Calculated properties

pyrite-type RhO2, (110) surface plane, film thickness 3.4 Å by PBEsol → surface energy 1.66 J/m²
TaH2 [Fm-3m], (111) surface, 15.6 Å film by TM → surface energy 1.31 J/m²
TiNi8 [I4/mmm], (110) surface, 15.8 Å film by SevenNet-0 (machine-learned potential) → surface energy 1.93 J/m²
rock-salt ScSe [No. 225], (110) surface plane, film thickness 21.0 Å by BEEF-vdW (remark: doubtful: it includes the strain energy of another functional's geometry) → surface energy 0.79 J/m²
Al3 Hf2 Ir1 [No. 194], (10-10) surface plane, film thickness 9.0 Å by PBEsol → surface energy 1.82 J/m²
La1 O4 Ta1 [No. 88], (101) surface plane, film thickness 9.7 Å by vdW-DF2 (remark: doubtful: it includes the strain energy of another functional's geometry) → surface energy 1.05 J/m²
Ba1 Cu1 Sb1 [No. 194], (11-20) surface plane, film thickness 4.5 Å by PET-OMat-S (machine-learned potential) → surface energy 0.54 J/m²
Cu1 Sc3 [No. 62], (100) surface plane, film thickness 9.2 Å by r2SCAN → surface energy 1.39 J/m²
C1 Se5 Y6 [No. 12], (010) surface plane, film thickness 11.9 Å by PET-OMat-S (machine-learned potential) → surface energy 0.64 J/m²
Cu2 Hf1 Se3 [No. 12], (110) surface plane, film thickness 7.5 Å by HSE06 → surface energy 0.44 J/m²
Ti2CuH2 [I4/mmm], (100) surface, 6.2 Å film by OFR2 (remark: doubtful: it includes the strain energy of another functional's geometry) → surface energy 1.89 J/m²
Cd5 S2 Se3 [No. 5], (100) surface plane, film thickness 4.7 Å by PBEsol → surface energy 0.56 J/m²
Hf5 N5 Ti1 [No. 12], (100) surface plane, film thickness 4.7 Å by r2SCAN → surface energy 3.14 J/m²
Ag2 Cl3 Na1 [No. 139], (100) surface plane, film thickness 5.8 Å by MS1 (remark: doubtful: it includes the strain energy of another functional's geometry) → surface energy 0.32 J/m²
Be1 C1 N2 [No. 122], (110) surface plane, film thickness 5.4 Å by MACE-MPA-0+D3(BJ) (machine-learned potential) → surface energy 0.25 J/m²
Au2 Ca1 In1 [No. 194], (10-10) surface plane, film thickness 8.1 Å by HSE06 (remark: doubtful: it includes the strain energy of another functional's geometry) → surface energy 1.00 J/m²
C2 Cs1 N5 [No. 15], (001) surface plane, film thickness 12.0 Å by r2SCAN → surface energy 0.08 J/m²
Pb2CdSnSe4 [R3m], (11-20) surface, 8.4 Å film by SG4 (remark: doubtful: it includes the strain energy of another functional's geometry) → surface energy 0.31 J/m²
Sb4 Ta5 [No. 87], (001) surface plane, film thickness 5.3 Å by r2SCAN → surface energy 1.57 J/m²
Cu6 La2 Sr1 [No. 191], (10-10) surface plane, film thickness 19.1 Å by PET-OMAD-S (machine-learned potential) → surface energy 1.01 J/m²
Al4 Ga1 Y5 [No. 123], (110) surface plane, film thickness 5.0 Å by HSE06 (remark: doubtful: it includes the strain energy of another functional's geometry) → surface energy 1.11 J/m²
O4 Si1 Ti1 [No. 113], (001) surface plane, film thickness 11.4 Å by LDA (remark: doubtful: it includes the strain energy of another functional's geometry) → surface energy 2.46 J/m²
RbUAuTe3 [Cmcm], (110) surface, 4.2 Å film by PBEsol → surface energy 0.52 J/m²
Ca6Mg5Al [Immm], (001) surface, 8.2 Å film by HSE06 (remark: doubtful: it includes the strain energy of another functional's geometry) → surface energy 0.62 J/m²